We ran r2SCAN meta-GGA on orthorhombic AgCsO (Cmcm, no. 63) and found that its computed E_g^dir is 1.68 eV. We ran HSE06 hybrid DFT on hexagonal F6Rb2Th (P-62m, no. 189) and found that its computed E_g is 8.66 eV. We ran r2SCAN meta-GGA on NaCuF5 (P21) and found that its magnetic moment is 0.00 μB per atom. When orthorhombic Ba2BrInS3 (Ama2, no. 40) is calculated with r2SCAN+rVV10, the ΔE_f is -1.78 eV/atom.